DFT results

When orthorhombic Ta1 Te5 (Cmcm, no. 63) is calculated with vdW-DF-cx, the formation energy per atom is -0.15 eV per atom.